| compound | space group | theory | result | measured |
|---|---|---|---|---|
| W2N (ditungsten nitride) | P6_3/mmc | r2SCAN+rVV10 | shear modulus 144 GPa; Young's modulus 383 GPa | W2N (fcc, Fm-3m): Young's modulus 295 GPa (film, 298 K, nanoindentation) |
| AuCuTe4 | P2/c | r2SCAN+rVV10 | net moment 0.00 μB/atom | - |
| CsCrO3Cl (cesium chlorochromate) | P2_1/c | r2SCAN | volume 22.8 Å³/atom | - |
| Bi2Sr3Te2S4 | R-3m | vdW-DF-cx | volume 28.8 Å³/atom | - |